Calculated properties

Crystal & Space group & Theory & Average electron effective mass [m₀] \\
\hline
Ga$_2$VPO$_8$ & No. 81 & revTPSS & 2.87 \\
MgGe$_2$I$_6$ & No. 12 & rSCAN & 0.49 \\